{"formula": "cubic YbHg(110) on monoclinic AlNbO4(110)", "xc": "r2SCAN+rVV10", "shortest interatomic distance across the interface [Å]": 2.30, "interfacial dipole [eV]": -0.442}
{"formula": "P4/nmm TaMoN(001) on Fm-3m PbPo(100)", "xc": "r2SCAN+rVV10", "shortest interatomic distance across the interface [Å]": 3.16, "interfacial dipole [eV]": -1.11}
{"formula": "cubic VN(100) on cubic Cs2SnCl6(100)", "xc": "r2SCAN+rVV10", "shortest interatomic distance across the interface [Å]": 3.05, "interfacial dipole [eV]": 0.473}
{"formula": "hexagonal MoN(11-20) on orthorhombic PdF4(100)", "xc": "r2SCAN+rVV10", "shortest interatomic distance across the interface [Å]": 1.99, "interfacial dipole [eV]": -6.09}
{"formula": "rhombohedral Ba2PCl(0001) on cubic Si(111), lattice match 3", "xc": "r2SCAN+rVV10", "shortest interatomic distance across the interface [Å]": 2.21}
{"formula": "CrB-type TaB(111) on orthorhombic perovskite NaMgF3(001)", "xc": "r2SCAN+rVV10", "shortest interatomic distance across the interface [Å]": 2.08, "interfacial dipole [eV]": 1.13}
{"formula": "face-centered cubic Th(111) on monoclinic Ga2S3(010)", "xc": "r2SCAN+rVV10", "shortest interatomic distance across the interface [Å]": 2.71}
{"formula": "face-centered cubic Au(111) on cubic RbH(100)", "xc": "r2SCAN+rVV10", "shortest interatomic distance across the interface [Å]": 1.66, "interfacial dipole [eV]": 3.20}